DFT results

[HSE06] BiIO4 in C2221, no. 20: calculated least direct gap = 3.92 eV, calculated band gap with spin-orbit coupling = 3.37 eV [expt.: BiIO4 (Pca21): optical gap 3.17 eV (powder, indirect, hydrothermal 72 h, 52 nm crystallites, diffuse reflectance Tauc plot)]